When KNaH4N2 in Pm (at 1.5 GPa) is calculated with r2SCAN, the lattice constant a is 4.369 angstrom, the b-axis lattice constant is 3.521 angstrom, the cell length c is 5.765 angstrom, the D_calc is 1.776 g/cm³, the mean NN distance is 1.393 angstrom and the shortest N nearest-neighbour distance is 1.023 angstrom.
When B2Co2O6Sr in I-42m is calculated with PBE+U, the lattice constant a is 9.149 angstrom and the cell length c is 6.909 angstrom.
We ran LDA on AlLa2O6Ru in P4/mmm and found that its lattice constant a is 5.430 angstrom, its cell length c is 3.776 angstrom, its D_calc is 7.484 g/cm³, its mean NN distance is 2.030 angstrom, its shortest O nearest-neighbour distance is 1.850 angstrom and its largest O–ligand distance in the first coordination shell is 1.990 angstrom.
We ran PBEsol on H4Pt in I41md (+2% biaxial strain parallel to (001)) and found that its lattice constant a is 5.375 angstrom, its cell length c is 5.411 angstrom, its D_calc is 8.460 g/cm³, its mean NN distance is 1.616 angstrom, its shortest Pt nearest-neighbour distance is 1.563 angstrom and its largest Pt–ligand distance in the first coordination shell is 1.836 angstrom.